First-principles data

## CdO₇Si₂Sn in No. 5
RPA@r2SCAN results
energy of formation: -2.4 eV per atom